Crystal; System; Functional; Remark; Log10 of the forward rate constant in s⁻¹ (200 °C, per site at unit coverages); Log10 of the forward rate constant in s⁻¹ (300 °C, per site at unit coverages); Log10 of the forward rate constant in s⁻¹ (400 °C, per site at unit coverages)
reaction Rh(chd)* + O* → Rh(cyclo[CH2CHCHCHCHCH])* + OH* on Rh(100); chd: 1,3-cyclohexadiene; harmonic transition-state theory on RPBE//rev-vdW-DF2; a lower path, on which other bonds change too, may exist; 3.4; 5.0; 6.2